DFT results

PBEsol run on K₃Pt₂O₄ (Cmcm), neutral potassium vacancy defect (6-fold site), 36-atom supercell, referenced to the pure elements finished: defect formation energy = 2.36 eV
r2SCAN run on MgZn₂O₃ (Pmn2₁), neutral magnesium antisite on the zinc site (site 2 of 2), 48-atom supercell, referenced to the pure elements finished: defect formation energy = -2.41 eV